Zr3O in No. 182, zinc-for-zirconium substitution (Zn_{Zr}), 1 of 18 replaced by DFT (r2SCAN) => substitution energy E_sub 0.98 eV
GdPtP, (11-20)-oriented film, t ≈ 10 Å, outermost Gd atoms replaced with Y by hybrid DFT (HSE06) => theoretical Eg 0.00 eV
ordered HfSe1.5Te0.5 in No. 156, phosphorus-for-tellurium substitution (P_{Te}) (site 1 of 2), 1 of 8 replaced by SG4 (remark: doubtful: it includes the strain energy of another functional's geometry) => substitution energy E_sub 0.77 eV
Ca2Pd6Si(0001) surface in No. 166, d_slab = 10.1 Å by DFT (PBEsol) => vacuum work function 4.58 eV
cubic KCdF3 in Pm-3m by DFT (PBEsol) => lattice parameter along the a axis 4.397 Å, mass density 4.073 g/cm³, mean distance to the closest neighbouring atom 2.381 Å, average distance from K to its 12 nearest neighbors 3.109 Å
Ti5Si4 in No. 92, gallium-for-silicon substitution (Ga_{Si}) (site 2 of 2), 1 of 16 replaced by DFT (PBEsol) => D(E) averaged from about 0.4 eV below to about 0.4 eV above EF 0.650 states/eV per atom
BaAg6P2 in No. 123, potassium-for-barium substitution (K_{Ba}), 1 of 4 replaced by DFT (r2SCAN) => lattice parameter along the a axis 4.380 Å, unit cell dimension c 9.110 Å, mean dopant–neighbour distance over the 16 closest atoms 3.374 Å, relative variation of the volume per atom -4.085 %
Cd2Zn3SSe4(100) surface in No. 5, d_slab = 4.6 Å by DFT (r2SCAN) => surface formation energy 0.64 J/m2